## BaAu2SiSe4 (I222), (001) surface, 4.1 Å film
r2SCAN results
IP: 5.58 eV

## half-Heusler LiMgN(110) surface, 3.5 Å thin film
r2SCAN results
IP: 3.39 eV